{"formula": "In2MnZr2Se6", "sg": "C2/m", "case": "(110) surface, 10.9 Å film", "xc": "HLE16", "ionization energy [eV]": 6.22}
{"formula": "Tl2Cu2GeTe4", "sg": "Fmm2", "case": "(110) surface plane, 4.1 Å slab", "xc": "PBEsol", "ionization energy [eV]": 4.92}
{"formula": "Hg2SeTe", "sg": "Pmn21", "case": "(100) surface, 4.5 Å film", "xc": "mBEEF", "ionization energy [eV]": 5.46}
{"formula": "Cu2ZrS3", "sg": "P21/m", "case": "two-dimensional structure, number of layers: 1", "xc": "r²SCAN+D3(BJ)", "ionization energy [eV]": 5.44}